First-principles data

- Si3C (space group P3m1): PBE a 3.412 Å, lattice constant c 5.901 Å
- Ge$_{3}$Si$_{3}$N$_{8}$ (space group P-6), Al atom occupying a Ge lattice site, 1/6 substitution: PBEsol a 7.859 Å, lattice constant c 2.991 Å, average bond length at the dopant site (4 nearest neighbors) 1.843 Å, volumetric strain based on volume per atom 0.353 %
- Ni$_{20}$B$_{6}$Sn$_{3}$ (space group Fm-3m), Fe atom occupying a Ni lattice site (3-fold site), 1/20 substitution: r2SCAN a 10.60 Å, average bond length at the dopant site (3 nearest neighbors) 2.097 Å, volumetric strain based on volume per atom 0.543 %
- Zr$_{3}$Ga$_{2}$ (space group P4/mbm): PBEsol a 7.288 Å, lattice constant c 3.648 Å; vs expt.: a = 7.349, c = 3.692 Å (U3Si2 type)
- InSbSeTe$_{2}$ (space group Cm): PBE+D3(BJ) a 7.284 Å, cell parameter along the b axis 4.205 Å, lattice constant c 19.22 Å
- Ge3Si2 (space group Cm): PBEsol a 6.838 Å, cell parameter along the b axis 3.950 Å, lattice constant c 16.25 Å
- indium bismuthide (space group P4/nmm), Sn atom occupying a Bi lattice site, with 25% tin: PBEsol a 4.877 Å, lattice constant c 4.744 Å, average bond length at the dopant site (4 nearest neighbors) 3.207 Å, volumetric strain based on volume per atom -3.436 %
- NbW$_{3}$S$_{7}$Se (space group P3m1), Sb atom occupying a S lattice site (site 1 of 7), 1/21 substitution: r2SCAN+D3(BJ) a 3.206 Å, lattice constant c 25.45 Å, average bond length at the dopant site (3 nearest neighbors) 2.928 Å, volumetric strain based on volume per atom 1.591 %
- rock-salt CsCl (space group Fm-3m), S substituting for Cl, 1 in 16: r2SCAN a 7.011 Å, average bond length at the dopant site (6 nearest neighbors) 3.543 Å, volumetric strain based on volume per atom 0.333 %
- Ga5AlAs5Sb (space group P3m1): PBEsol a 4.046 Å, lattice constant c 20.03 Å
- Mg$_{2}$ZrO$_{4}$ (space group Imma): PBEsol a 6.048 Å, cell parameter along the b axis 6.306 Å, lattice constant c 8.652 Å
- PdPtSTe (space group R3m): r2SCAN+D3(BJ) a 3.799 Å, lattice constant c 18.99 Å
- ZrTiS3Se (space group P3m1): r2SCAN+D3(BJ) a 3.581 Å, lattice constant c 11.70 Å
- Ge$_{3}$C (space group C2/m), Sb atom occupying a Ge lattice site (4-fold site), with 16.7% antimony: r2SCAN a 7.886 Å, cell parameter along the b axis 7.376 Å, lattice constant c 6.239 Å, average distance from the dopant site to its nearest neighbor 2.226 Å, volumetric strain based on volume per atom 8.464 %
- NbMoN$_{2}$ (space group P6$_{3}$/mmc): PBE a 2.908 Å, lattice constant c 11.46 Å
- CrWCN (space group Pmm2), vanadium atom occupying a Cr lattice site, with 25% vanadium: r2SCAN a 2.741 Å, cell parameter along the b axis 2.817 Å, lattice constant c 4.846 Å, average bond length at the dopant site (6 nearest neighbors) 2.115 Å, volumetric strain based on volume per atom 0.815 %
- AlBN2 (space group P3m1): r2SCAN a 2.841 Å, lattice constant c 18.67 Å
- aluminium sulfide (space group R-3c), Se atom occupying a S lattice site, 1/18 substitution: PBE a 6.101 Å, lattice constant c 16.52 Å, average bond length at the dopant site (4 nearest neighbors) 2.522 Å, volumetric strain based on volume per atom 1.042 %
- Sr$_{4}$As$_{2}$O (space group I4/mmm), Ba atom occupying a Sr lattice site (10-fold site), 1/20 substitution: PBEsol a 4.806 Å, lattice constant c 16.33 Å, average bond length at the dopant site (2 nearest neighbors) 3.129 Å, volumetric strain based on volume per atom 0.868 %
- TiNbAlC (space group P-6m2): r2SCAN a 3.069 Å, lattice constant c 13.87 Å
- Bi$_{4}$SSe$_{5}$ (space group Pm): PBE+D3(BJ) a 7.141 Å, cell parameter along the b axis 4.123 Å, lattice constant c 9.738 Å, mass per unit volume 7.540 g/cm^3, average nearest-neighbor distance 2.861 Å, cell angle beta (conventional cell) 104.1 degrees
- Ru$_{5}$GeSi$_{4}$ (space group R-3m): PBEsol a 4.142 Å, lattice constant c 25.40 Å
- indium(III) antimonide (space group P3m1): PBE a 4.682 Å, lattice constant c 7.709 Å
- Sn$_{2}$GeSi (space group P3m1), Al atom occupying a Ge lattice site (site 2 of 2), 1/8 substitution: PBEsol a 4.254 Å, lattice constant c 14.11 Å, average bond length at the dopant site (4 nearest neighbors) 2.585 Å, volumetric strain based on volume per atom -0.024 %
- CsCl-type LiHg, Y atom occupying a Li lattice site, 1/16 substitution: r2SCAN a 3.337 Å, average bond length at the dopant site (8 nearest neighbors) 3.043 Å, volumetric strain based on volume per atom 4.019 %
- Mg$_{4}$ZnS$_{3}$Se$_{2}$ (space group Cm): r2SCAN a 6.961 Å, cell parameter along the b axis 20.34 Å, lattice constant c 4.031 Å, mass per unit volume 2.974 g/cm^3, average nearest-neighbor distance 2.435 Å, mean separation ⟨d⟩ between magnesium and its 4 closest neighbors 2.500 Å
- W$_{2}$Ti$_{2}$C$_{3}$Si (space group P-3m1), Nb atom occupying a W lattice site (3-fold site), with 25% niobium: r2SCAN a 3.081 Å, lattice constant c 22.68 Å, average bond length at the dopant site (3 nearest neighbors) 2.180 Å, volumetric strain based on volume per atom 1.291 %
- PdSeS (space group Pca2$_{1}$): PBEsol a 5.719 Å, cell parameter along the b axis 5.625 Å, lattice constant c 7.402 Å, mass per unit volume 6.066 g/cm^3, average nearest-neighbor distance 2.278 Å, minimum interatomic distance 2.252 Å
- In4GaP4As (space group Cm), Ge substituting for P (site 1 of 4), 1 in 12: PBE a 7.260 Å, cell parameter along the b axis 4.196 Å, lattice constant c 17.34 Å, average bond length at the dopant site (4 nearest neighbors) 2.608 Å, volumetric strain based on volume per atom 0.708 %
- Y$_{4}$Bi$_{3}$Sb (space group Pm-3m): r2SCAN a 6.293 Å
- InGaAl2N4 (space group Pm), Ge atom occupying a Ga lattice site, substitution level 1/4: PBEsol a 5.273 Å, cell parameter along the b axis 3.220 Å, lattice constant c 5.633 Å, average bond length at the dopant site (4 nearest neighbors) 1.887 Å, volumetric strain based on volume per atom 0.725 %
- Zr2TiN3 (space group P-3m1): PBEsol a 3.150 Å, lattice constant c 7.673 Å